amorphous oxide of In and Zn in the atomic ratio 5:1, O atom (neighbours Zn at 1.97 Å (which has 4 O), In at 2.07 Å (6 O), In at 2.14 Å (5 O); 2.97 Å from the defect) at interstitial H (charge -1; as H on metal; nearest metals In at 1.8 Å, In at 1.9 Å, In at 3.0 Å, In at 3.5 Å and Zn at 3.6 Å)
functional: DFT (r2SCAN)
remark: not checked against measurements; a learned potential made the glass; usually not the lowest form at this charge; without the cell's charged background, about 0.2 eV higher per unit of positive charge; with the core hole its sign may differ
initial-state contribution to the O 1s binding energy shift from the average over O atoms in the defect-free film: -0.12 eV
initial-state O 1s core-level binding energy shift relative to the same atom in the defect-free structure: -0.38 eV

amorphous oxide of In and Ga in the atomic ratio 1:1, O atom (bonded to 1 In and 2 Ga; 3.44 Å from the defect) at an O vacancy holding two H (charge +2; as one H on metal and a hydroxyl; the missing O was bonded to 2 In and 1 Ga; nearest metals Ga at 1.8 Å, In at 2.3 Å, In at 2.9 Å, In at 3.7 Å and Ga at 3.7 Å)
functional: DFT (r2SCAN)
remark: not checked against measurements; a learned potential made the glass; without the cell's charged background, about 0.2 eV higher per unit of positive charge; with the core hole its sign may differ
initial-state contribution to the O 1s binding energy shift from the average over O atoms in the defect-free film: 0.27 eV
initial-state O 1s core-level binding energy shift relative to the same atom in the defect-free structure: -0.09 eV

amorphous oxide of In and Zn in the atomic ratio 2:1, O atom (bonded to 2 In and 2 Zn; 3.16 Å from the defect) at interstitial H (charge -1; as H on metal; nearest metals Zn at 1.6 Å, Zn at 1.7 Å, In at 2.9 Å, In at 3.3 Å and Zn at 3.6 Å)
functional: DFT (r2SCAN)
remark: not checked against measurements; a learned potential made the glass; usually not the lowest form at this charge; includes a lasting rearrangement of the glass; without the cell's charged background, about 0.2 eV higher per unit of positive charge; with the core hole its sign may differ
initial-state contribution to the O 1s binding energy shift from the average over O atoms in the defect-free film: 0.34 eV
initial-state O 1s core-level binding energy shift relative to the same atom in the defect-free structure: 0.49 eV

amorphous InGaZnO_x (In/Ga/Zn molar ratio 1/1/4), O atom (bonded to 4 Zn; 3.07 Å from the defect) at an O vacancy with one H 3.8 Å away (charge -1; as H on metal; the missing O was bonded to 1 In, 1 Ga and 2 Zn; the metals nearest to the vacant site are Zn at 1.6 Å, In at 1.6 Å, Zn at 2.1 Å, Zn at 2.4 Å and Ga at 2.9 Å)
functional: DFT (r2SCAN)
remark: not checked against measurements; a learned potential made the glass; it may ionize in a larger cell; metals trap two of the electrons, and in HSE06 such forms are almost never as stable as charge +1; without the cell's charged background, about 0.2 eV higher per unit of positive charge; with the core hole its sign may differ
initial-state contribution to the O 1s binding energy shift from the average over O atoms in the defect-free film: -0.26 eV
initial-state O 1s core-level binding energy shift relative to the same atom in the defect-free structure: -0.01 eV

amorphous oxide of In and Zn in the atomic ratio 1:1, O atom (bonded to 4 In; 2.95 Å from the defect) at an O vacancy holding two H (charge +2; as one H on metal and a hydroxyl; the missing O was bonded to 2 In and 2 Zn; nearest metals Zn at 1.9 Å, In at 2.1 Å, Zn at 2.6 Å, In at 3.0 Å and In at 3.6 Å)
functional: DFT (r2SCAN)
remark: not checked against measurements; a learned potential made the glass; without the cell's charged background, about 0.2 eV higher per unit of positive charge; with the core hole its sign may differ
initial-state contribution to the O 1s binding energy shift from the average over O atoms in the defect-free film: -0.23 eV
initial-state O 1s core-level binding energy shift relative to the same atom in the defect-free structure: -0.06 eV

amorphous InGaZnO_x (In/Ga/Zn molar ratio 1/2/1), O atom (bonded to 3 In and 1 Ga; 3.10 Å from the defect) at an O vacancy holding one H (charge +1; as H on metal; the missing O was bonded to 1 In and 2 Ga; nearest metals Ga at 1.6 Å, Ga at 2.8 Å, In at 2.8 Å, In at 2.9 Å and Zn at 3.2 Å)
functional: DFT (r2SCAN)
remark: not checked against measurements; a learned potential made the glass; without the cell's charged background, about 0.2 eV higher per unit of positive charge; with the core hole its sign may differ
initial-state contribution to the O 1s binding energy shift from the average over O atoms in the defect-free film: 0.05 eV
initial-state O 1s core-level binding energy shift relative to the same atom in the defect-free structure: 0.04 eV

amorphous oxide of Ga and Zn in the atomic ratio 2:1, O atom (bonded to 3 Ga; 3.62 Å from the defect) at an O vacancy with one H 3.0 Å away (charge -1; as H on metal; the missing O was bonded to 2 Ga and 2 Zn; the metals nearest to the vacant site are Ga at 1.1 Å, Ga at 1.7 Å, Zn at 2.5 Å, Ga at 3.2 Å and Zn at 3.4 Å)
functional: DFT (r2SCAN)
remark: not checked against measurements; a learned potential made the glass; metals trap two of the electrons; includes a lasting rearrangement of the glass; without the cell's charged background, about 0.2 eV higher per unit of positive charge; with the core hole its sign may differ
initial-state contribution to the O 1s binding energy shift from the average over O atoms in the defect-free film: 0.34 eV
initial-state O 1s core-level binding energy shift relative to the same atom in the defect-free structure: -0.07 eV

amorphous InGaZnO_x (In/Ga/Zn molar ratio 1/3/2), O atom (bonded to 2 Ga and 1 Zn; 3.26 Å from the defect) at interstitial H (charge -1; as H on metal; nearest metals Zn at 1.7 Å, Zn at 1.7 Å, Ga at 2.6 Å, Ga at 3.0 Å and Zn at 3.6 Å)
functional: DFT (r2SCAN)
remark: not checked against measurements; a learned potential made the glass; usually not the lowest form at this charge; without the cell's charged background, about 0.2 eV higher per unit of positive charge; with the core hole its sign may differ
initial-state contribution to the O 1s binding energy shift from the average over O atoms in the defect-free film: -0.01 eV
initial-state O 1s core-level binding energy shift relative to the same atom in the defect-free structure: -0.03 eV

amorphous oxide of In and Zn in the atomic ratio 1:3, O atom (bonded to 1 In and 3 Zn; 3.11 Å from the defect) at an O vacancy holding one H (charge +1; as H on metal; the missing O was bonded to 4 Zn; nearest metals Zn at 1.9 Å, Zn at 2.0 Å, Zn at 2.1 Å, Zn at 2.7 Å and Zn at 3.4 Å)
functional: DFT (r2SCAN)
remark: not checked against measurements; a learned potential made the glass; without the cell's charged background, about 0.2 eV higher per unit of positive charge; with the core hole its sign may differ
initial-state contribution to the O 1s binding energy shift from the average over O atoms in the defect-free film: 0.31 eV
initial-state O 1s core-level binding energy shift relative to the same atom in the defect-free structure: 0.15 eV

amorphous In-Ga-Zn oxide (In:Ga:Zn = 2:3:1), O atom (bonded to 3 Ga; 1.94 Å from the defect) at interstitial H (charge +1; as a hydroxyl; nearest metals Ga at 2.4 Å, Ga at 2.6 Å, In at 2.7 Å, Ga at 2.8 Å and Ga at 3.0 Å)
functional: DFT (r2SCAN)
remark: not checked against measurements; a learned potential made the glass; without the cell's charged background, about 0.2 eV higher per unit of positive charge; with the core hole its sign may differ
initial-state contribution to the O 1s binding energy shift from the average over O atoms in the defect-free film: 0.72 eV
initial-state O 1s core-level binding energy shift relative to the same atom in the defect-free structure: 0.20 eV

amorphous oxide of In and Ga in the atomic ratio 1:5, O atom (bonded to 3 Ga; 3.88 Å from the defect) at an O vacancy (charge 0; the missing O was bonded to 3 Ga; nearest metals Ga at 1.7 Å, Ga at 2.2 Å, Ga at 2.2 Å, Ga at 3.4 Å and Ga at 3.5 Å)
functional: DFT (r2SCAN)
remark: not checked against measurements; a learned potential made the glass; includes a lasting rearrangement of the glass; with the core hole its sign may differ
initial-state contribution to the O 1s binding energy shift from the average over O atoms in the defect-free film: -0.30 eV
initial-state O 1s core-level binding energy shift relative to the same atom in the defect-free structure: -0.09 eV

InGaZnO₄ with an amorphous structure, O atom (bonded to 1 In, 1 Ga and 1 Zn; 3.53 Å from the defect) at an O vacancy with one H 2.7 Å away (charge -1; as H on metal; the missing O was bonded to 1 In and 3 Zn; the metals nearest to the vacant site are In at 1.4 Å, Zn at 2.2 Å, Zn at 2.4 Å, Zn at 3.0 Å and In at 3.2 Å)
functional: DFT (r2SCAN)
remark: not checked against measurements; a learned potential made the glass; metals trap two of the electrons, and in HSE06 such forms are almost never as stable as charge +1; includes a lasting rearrangement of the glass; without the cell's charged background, about 0.2 eV higher per unit of positive charge; with the core hole its sign may differ
initial-state contribution to the O 1s binding energy shift from the average over O atoms in the defect-free film: 0.03 eV
initial-state O 1s core-level binding energy shift relative to the same atom in the defect-free structure: 0.02 eV

Ga₂O₃ with an amorphous structure, O atom (bonded to 3 Ga; 3.46 Å from the defect) at an O vacancy (charge +2; the missing O was bonded to 4 Ga; nearest metals Ga at 2.1 Å, Ga at 2.2 Å, Ga at 2.3 Å, Ga at 2.5 Å and Ga at 3.4 Å)
functional: DFT (r2SCAN)
remark: not checked against measurements; a learned potential made the glass; without the cell's charged background, about 0.2 eV higher per unit of positive charge; with the core hole its sign may differ
initial-state contribution to the O 1s binding energy shift from the average over O atoms in the defect-free film: -0.12 eV
initial-state O 1s core-level binding energy shift relative to the same atom in the defect-free structure: 0.18 eV

amorphous oxide of Ga and Zn in the atomic ratio 1:2, O atom (bonded to 1 Ga and 2 Zn; to 2 Ga and 2 Zn without the defect; 1.92 Å from the defect) at an O vacancy (charge +2; the missing O was bonded to 1 Ga and 3 Zn; nearest metals Zn at 2.3 Å, Zn at 2.4 Å, Zn at 2.7 Å, Ga at 3.0 Å and Ga at 3.5 Å)
functional: DFT (r2SCAN)
remark: not checked against measurements; a learned potential made the glass; without the cell's charged background, about 0.2 eV higher per unit of positive charge; with the core hole its sign may differ
initial-state contribution to the O 1s binding energy shift from the average over O atoms in the defect-free film: 0.00 eV
initial-state O 1s core-level binding energy shift relative to the same atom in the defect-free structure: 0.11 eV

amorphous InGaZnO_x (In/Ga/Zn molar ratio 1/3/6), O atom (bonded to 2 In and 1 Zn; to 2 In and 2 Zn without the defect; 3.99 Å from the defect) at an O vacancy holding one H (charge -1; as H on metal; the missing O was bonded to 1 In, 1 Ga and 2 Zn; nearest metals Zn at 1.9 Å, Zn at 2.0 Å, Ga at 2.0 Å, In at 2.2 Å and Zn at 2.8 Å)
functional: DFT (r2SCAN)
remark: not checked against measurements; a learned potential made the glass; it may ionize in a larger cell; metals trap two of the electrons, and in HSE06 such forms are almost never as stable as charge +1; without the cell's charged background, about 0.2 eV higher per unit of positive charge; with the core hole its sign may differ
initial-state contribution to the O 1s binding energy shift from the average over O atoms in the defect-free film: -0.78 eV
initial-state O 1s core-level binding energy shift relative to the same atom in the defect-free structure: -0.42 eV

amorphous InGaZnO_x (In/Ga/Zn molar ratio 3/1/1), O atom (bonded to 4 In; 3.53 Å from the defect) at interstitial H (charge +1; as a hydroxyl; nearest metals In at 2.5 Å, Ga at 2.6 Å, In at 2.7 Å, In at 2.7 Å and In at 2.7 Å)
functional: DFT (r2SCAN)
remark: not checked against measurements; a learned potential made the glass; without the cell's charged background, about 0.2 eV higher per unit of positive charge; with the core hole its sign may differ
initial-state contribution to the O 1s binding energy shift from the average over O atoms in the defect-free film: 1.02 eV
initial-state O 1s core-level binding energy shift relative to the same atom in the defect-free structure: 0.14 eV